DFT results

Crystal	Symmetry	System	Theory	Remark	ZPE-uncorrected E_bind(C_i–vacancy) with attraction taken as positive [eV]	Vacancy trap binding energy for the carbon interstitial (attraction positive, r2SCAN ZPVE included) [eV]
Ni2Al3	P-3m1	C trapped at a vacancy of Ni, C next to 4 Al	r2SCAN+rVV10 on rescaled r2SCAN geometries	not checked against measurements	1.14	1.18